[RPBE-D3//r²SCAN+rVV10] Sn(NMe2)4 adsorbed on fluorinated monoclinic HfO2(001), with 7.6 bridging F per nm², non-dissociative adsorption, θ = 0.95 nm⁻² (remark: not checked against measurements; one of several forms of this termination; the surface is metastable, as it has a lower form): electronic adsorption energy ΔE_ads, exothermic negative = -2.28 eV
[r²SCAN-D4/SMD//B3LYP-D4] the aqueous oxidation of the Si-Si bond of Si(SiH3)2(OH)-SiH3 (a cluster model of silicon) by H2O2 with NH3, 3 further explicit waters, etchant at 1 mol/L, its parts already together, multistep oxidation (remark: this method missed its lab check): ΔG‡(25 °C, largest rise from reactants or any earlier minimum) = 45.2 kJ mol⁻¹, decadic logarithm of the Eyring–Polanyi rate per bond in s⁻¹ at 25 °C with the pre-formed etchant complex at 1 mol dm⁻³ = 4.9
[r²SCAN-D4//ωB97X-D3(BJ)] reactant complex of the gas-phase reaction CH3C(O)OH + Si(OCH3)(OSiH3)3 → CH3OH + Si(OSiH3)3(OC(O)(CH3)), singlet; second reactant: a molecular model of a methoxy group; surface modeled: silica (remark: not checked against measurements): enthalpy relative to the separated reactants at 298 K = -45.8 kJ mol⁻¹
[PBE0-D3(BJ)//ωB97X-D3(BJ)] unimolecular decomposition of AlH3(AsH3)(g) to AlH2(AsH3)(g) and H(g) (remark: not checked against measurements): dissociation energy at 0 K = 3.38 eV
[r2SCAN] Cu (space group Fm-3m, cubic), freestanding 0.54-nm-thick (100)-oriented thin film, decomposed using atomic-sphere projections, conduction along [011] at 300 K, film of 3 atomic planes: layer-resolved ballistic conductance fraction (layer 1 from the top) = 33.0 %, layer-resolved ballistic conductance fraction (layer 2 from the top) = 33.9 %
[ωB97M-V//ωB97X-D3(BJ)] Al–S bond cleavage on electron attachment to gas-phase AlS giving S⁻ and neutral Al (remark: not checked against measurements): E_th (thermochemical, 0 K) = 2.03 eV
[r²SCAN+rVV10] Si0.5Ge0.5(100)-(2×1), with one Cl on each dimer atom, etch step (*GeCl)(*Si)2SiCl + HCl(g) → (*Si)2SiCl2 + *GeHCl (HCl breaking the Si-Ge dimer bond), at the Si that starts bonded to Cl at 2.05, Si at 2.34, Si at 2.36 and Ge at 2.47 Å, whose 2.47 Å bond breaks, 1.22 nm² cell (remark: this method missed its lab check on barriers; one random arrangement of the alloy): E_act (adsorbed reactants → TS) = 1.69 eV, transition-state energy relative to the separated reactants = 1.52 eV, back-reaction barrier = 1.63 eV, overall E_a (max. rise from any state to a later state) = 1.69 eV
[r²SCAN-D4/SMD//B3LYP-D4 with no outer waters] aqueous conversion of [Au(C3H3O4)(OH)(H2O)2]⁺ (square planar, singlet, ligand bound by 1 carboxyl O, protonated at carboxyl O) to [Au(C3H2O4)(H2O)2]⁺ (square planar, singlet, ligand bound by 2 carboxyl O), balanced by liquid water; ligand, in any protonation state: malonate (remark: not checked against measurements): standard Gibbs free energy change at 25 °C = -7.8 kJ mol⁻¹
[PBEsol ΔSCF on r²SCAN+rVV10 geometries] hydroxylated wurtzite ZnO(0001) surface with 5.6 OH per nm² in bridge sites, surface Zn atom (bonded to 3 O, and to O of the adsorbate; 1.3 Å below the adsorbate-free surface's top heavy atom) beside reacted acetic acid (split into C2H3O2 (on Zn) and H (on O)), at a coverage of 0.92/nm² (remark: the slab has an unscreened polarization field; the slab's own field lowers the top's lines by roughly 0.2 eV against the substrate's; other products may be lower): Zn 2p3/2 chemical shift referenced to the substrate's own Zn 2p3/2 line = 0.10 eV
[ωB97M-V//PBE0-D3(BJ)] gas-phase reaction AlF(OH)2 → Al(OH)2 + F (remark: not checked against measurements): reaction enthalpy for bond cleavage at 298 K = 657.3 kJ mol⁻¹, G(products) − G(reactants) at 298 K and 1 bar = 618 kJ mol⁻¹, G(products) − G(reactants) at 500 K and 1 bar = 590 kJ mol⁻¹, G(products) − G(reactants) at 700 K and 1 bar = 563 kJ mol⁻¹
[RPBE + Boltzmann transport] LuPdIn (space group P-62m) (remark: the same calculation in r2SCAN missed its lab check): ρ_ph along the a axis at 673 K = 117 μΩ-cm, c-axis phonon-limited resistivity at 673 K = 56.3 μΩ-cm, phonon-limited electrical resistivity at 673 K, averaged over directions = 86.0 μΩ-cm
[PBE0-D3(BJ)//ωB97X-D3(BJ)] the gas-phase ion-pair formation e⁻ + SiMe3Et → SiMe2Et⁺ + CH3⁻ + e⁻ (remark: not checked against measurements): E_th (thermochemical, 0 K) = 10.01 eV
[PBEsol at r²SCAN's lattice] quartz (SiO2) (space group P3_221, trigonal), N_i center, charge state +1, C1 symmetry: d(N–O) at the defect = 1.218 Å
[r²SCAN on r²SCAN+rVV10 geometries] bare Ir(111) slab, C atom (in C4MoO4; bonded to O and Mo, and to Ir of the surface) of reacted Mo(CO)6 (split into C4MoO4 (on Ir) and 2 × CO (on Ir)), at a coverage of 0.98/nm² (remark: other products may be lower): ground-state QTAIM charge of C = 0.77 e, Bader charge on C in the core-hole state, including the charge of the hole = 0.11 e, Bader electrons gained by the adsorbate upon core-hole creation (overestimates the charge transfer) = 1.01
[scalar-relativistic r²SCAN] pair of neutral Ge and Re atoms in vacuum, putative electronic ground state: E_HOMO at R = 0.8 Å = -4.61 eV, E_HOMO at R = 0.9 Å = -4.64 eV, E_HOMO at R = 1 Å = -4.68 eV, E_HOMO at R = 1.1 Å = -4.72 eV, E_HOMO at R = 1.2 Å = -4.30 eV, E_HOMO at R = 1.3 Å = -4.25 eV
[B2GP-PLYP-D3(BJ)//ωB97X-D3(BJ)] gaseous CHF2CF2, name: 1,1,2,2-tetrafluoroethyl radical: adiabatic ionization energy (AIE) = 8.93 eV, adiabatic electron affinity = 1.53 eV
[r²SCAN+rVV10] Si(100)-2×1 surface saturated with H–Si–Si–NH2 dimers, all oriented the same way within a row, surface N atom (bonded to 2 H and Si, and to Al of the adsorbate; donating an H bond to N; 0.1 Å below the adsorbate-free surface's top heavy atom) beside intact adsorbed AlCl3, at a coverage of 0.85/nm²: shortest N–H bond length = 1.02 Å, largest bonded N–H distance = 1.04 Å, bond distance R(N–Si) = 1.86 Å, d(N–Al_ads) = 1.95 Å, H···N distance as donor D in D–H···N = 2.17 Å
[LAK ΔSCF on r²SCAN geometries] amorphous 2:2:1 indium-gallium-zinc oxide, In atom (with a share of the trapped electrons; neighbours O at 2.13, 2.21, 2.25, 2.37 and 2.45 Å; nearest metal Ga at 2.59 Å; 3.74 Å from the defect) at interstitial H (charge -1; as a hydroxyl; nearest metals Zn at 2.3 Å, Zn at 2.4 Å, Ga at 2.7 Å, Zn at 2.7 Å and Ga at 2.7 Å) (remark: not checked against measurements; a learned potential made the glass; the structure isn't a minimum in HSE06; metals trap two of the electrons, and in HSE06 such forms are almost never as stable as charge +1; without the cell's charged background, about 0.2 eV higher per unit of positive charge): indium 3d core-level binding energy minus its mean value in the film without defects = -0.44 eV
[r²SCAN+rVV10] wurtzite GaN with La on 8.33% of the cation sites, (0001) film at 0% biaxial strain, one quasi-random Ga44La4N48 cell, lowest unconstrained path found for polarization reversal in 48 formula units (remark: not checked against measurements): switching barrier E_b = 88.3 meV per formula unit
[scalar-relativistic r²SCAN] an isolated pair of neutral He and Hf atoms, lowest electronic state found, spin-unrestricted: ⟨S²⟩ value at R = 0.8 Å = 2.01, ⟨S²⟩ value at R = 0.9 Å = 2.01, ⟨S²⟩ value at R = 1 Å = 2.01, ⟨S²⟩ value at R = 1.1 Å = 2.01, ⟨S²⟩ value at R = 1.2 Å = 2.01, ⟨S²⟩ value at R = 1.3 Å = 2.02
[LC-ωPBE-D3(BJ)/SMD//B3LYP-D4 with no outer waters] the aqueous conversion of [MoOCl2(OH)(H2O)2] (distorted octahedral, doublet) to [MoOCl2(OH)(H2O)] (trigonal bipyramidal, doublet), balanced by liquid water (remark: not checked against measurements): standard Gibbs free energy change at 25 °C = 1.4 kJ mol⁻¹
[RPBE] interfacial O in the Rh(111)/N-TaN(0001) coincidence interface (N-terminated TaN, WC structure type), 1 solute per 1.00 nm², 16:13 surface unit cell match, twist angle 13.9°, TaN strain 1.5% and 1.5% (remark: not checked against measurements; an idealized interface, with no sites tried inside the TaN): impurity segregation energy at the preferred site with respect to an interstitial position in bulk Rh (negative = exothermic) = -1.41 eV
[optB88-vdW//rev-vdW-DF2] the reaction Mo((CH3)3CN)2* → Mo((CH3)3CN)* + (CH3)3CN* on Mo(321) (remark: the same calculation in rev-vdW-DF2 missed its lab check): forward activation barrier from the adsorbed reactant = 0.63 eV
[LAK on r²SCAN geometries] amorphous 1:3:2 indium-gallium-zinc oxide, O atom (bonded to 1 In, 1 Ga and 1 Zn; 4.00 Å from the defect) at interstitial H (charge -1; as a hydroxyl; nearest metals Zn at 2.6 Å, Ga at 2.6 Å, Ga at 2.7 Å, In at 3.3 Å and In at 3.3 Å) (remark: such values missed their lab check; a learned potential made the glass; metals trap two of the electrons, and in HSE06 such forms are almost never as stable as charge +1): ¹⁷O quadrupole coupling constant (C_Q) = 4.35 MHz